Computed values

Task: estimate the GGA-PBE result for an ultrathin sheet of ordered InSbTe0.5Se2.5 (remark: doubtful).
Answer: ionization energy 5.32 eV